DFT results

orthorhombic ZrTaSi₂ in Immm, No. 71 by DFT-r2SCAN -> density of states within about 0.2 eV of the Fermi energy 0.418 states/eV per atom, Fermi velocity averaged over the Fermi surface 6.544 10⁵ m/s